r2SCAN run on HfTa2Al2, slab cut parallel to the (100) plane, about 11 Å thick (on the ordered crystal's own axes), with Ga for the outermost Al finished: average DOS within approximately ±0.2 eV of the Fermi level = 0.812 states/eV per atom
PBEsol run on IrB, slab cut parallel to the (100) plane, about 8 Å thick (remark: doubtful) finished: average DOS within approximately ±0.2 eV of the Fermi level = 0.495 states/eV per atom
HSE12s+SOC run on Te in Pm-3m, (001) surface, 9.5 Å film finished: average DOS within approximately ±0.2 eV of the Fermi level = 0.521 states/eV per atom
SOGGA run on inverse trirutile WV2O6, (100) surface plane, 9.3 Å film finished: average DOS within approximately ±0.2 eV of the Fermi level = 0.517 states/eV per atom, DOS spin polarization near E_F = 53.22 %, maximum spin magnetic moment on a single atom = 1.530 μ_B
OFR2 run on Mg2ZnSi, slab cut parallel to the (010) plane, about 8 Å thick (on the ordered crystal's own axes) finished: average DOS within approximately ±0.2 eV of the Fermi level = 0.452 states/eV per atom
LDA run on rhombohedral Sr4S3 in R-3m, No. 166 finished: average DOS within approximately ±0.2 eV of the Fermi level = 0.307 states/eV per atom
r2SCAN run on tetragonal ScNbSi in I4/mmm, No. 139, (100) surface plane, 3.8 Å film (remark: doubtful) finished: average DOS within approximately ±0.2 eV of the Fermi level = 1.400 states/eV per atom
BEEF-vdW run on Zr8Au in I4/mmm, (100) surface, 9.6 Å film finished: average DOS within approximately ±0.2 eV of the Fermi level = 1.387 states/eV per atom
r2SCAN run on orthorhombic MoCoGe4 in Pmc2_1, No. 26, (110) surface plane, 9.5 Å film finished: average DOS within approximately ±0.2 eV of the Fermi level = 0.473 states/eV per atom
r2SCAN run on hexagonal NbCrGaC in P6_3mc, No. 186, (11-20) surface plane, 4.5 Å film finished: average DOS within approximately ±0.2 eV of the Fermi level = 0.598 states/eV per atom
r²SCAN-L run on trigonal Ta10Ge7 in P-31m, No. 162, (10-11) surface plane, 8.4 Å film finished: average DOS within approximately ±0.2 eV of the Fermi level = 0.490 states/eV per atom
r2SCAN run on tetragonal CaMg5La2 in I4/mmm, No. 139, (100) surface plane, 5.0 Å film (remark: doubtful: the cells may differ in a second way, such as a distortion that only some of them made, so their differences needn't come from the stated change) finished: average DOS within approximately ±0.2 eV of the Fermi level = 0.815 states/eV per atom